Calculated properties

formula, symmetry, theory, volume [A^3/atom]
CsAgF2, P4/mmm, DFT-PBE, 22.9